AuLa3N3 [P4/mmm] was studied in PET-OMat-S (machine-learned potential), where its bulk modulus equals 113 GPa.
Within PBEsol, ScIrFeGa [F-43m] is found to have a bulk modulus of 184 GPa.
Within HSE06, AlRuY2 [P4/mmm] is found to have a bulk modulus of 86 GPa.
PdCoMn4Mo6 [I4/mmm] was studied in PET-OMat-S (machine-learned potential), where its bulk modulus equals 236 GPa.
Within PBEsol, AgCoTe4 [P2/m] is found to have a bulk modulus of 46 GPa.
Within PBEsol, CdLi2SiSeTe3 [Cm] is found to have a bulk modulus of 31 GPa.
Within PET-MAD-S 1.6 (machine-learned potential), InZnAg2 [R3m] is found to have a bulk modulus of 61 GPa.
Within PBEsol, PtLaAs [I41md] is found to have a bulk modulus of 118 GPa.
Within PBEsol+D3, Al2MgTe4 [R-3m] is found to have a bulk modulus of 32 GPa.
Al3In2MgY3La3 [Imm2] was studied in HSE06, where its bulk modulus equals 55 GPa.
Within HSE06, InPt6Si [P4/mmm] is found to have a bulk modulus of 237 GPa.
Within PBEsol, Mo2VTa [Cmmm] is found to have a bulk modulus of 242 GPa.
Ni3N (nickel nitride) [P-6m2] was studied in PBEsol, where its bulk modulus equals 222 GPa.
Li3PSe4 [I-42m] was studied in optPBE-vdW, where its bulk modulus equals 28 GPa.
Within PBEsol, CaHfNbIr2 [I-4m2] is found to have a bulk modulus of 147 GPa.
Mg2CaSbAs [P3m1] was studied in PET-OMAD-S (machine-learned potential), where its bulk modulus equals 45 GPa.
TaAl2C3 [P-3m1] was studied in HSE06, where its bulk modulus equals 236 GPa.
Y3TiN4 [Pm] was studied in PBEsol, where its bulk modulus equals 139 GPa.
L12 Cu3Ag was studied in HSE06, where its bulk modulus equals 114 GPa.
In4PAs2Sb [P-4m2] was studied in PBEsol, where its bulk modulus equals 54 GPa.
Zn3MgGe2O8 [R-3m] was studied in SevenNet-l3i5 (machine-learned potential), where its bulk modulus equals 164 GPa.
When ZrGeO4 (I41/a) is measured, the bulk modulus is 238 GPa. ZrGeO4 [Cmmm] was studied in MACE-MPA-0 (machine-learned potential), where its bulk modulus equals 196 GPa.
Within PET-MAD-S 1.6 (machine-learned potential), AlB3P2Sb2 [Cmm2] is found to have a bulk modulus of 102 GPa.
La2O2Te (lanthanum oxytelluride) [P-3m1] was studied in r2SCAN, where its bulk modulus equals 85 GPa.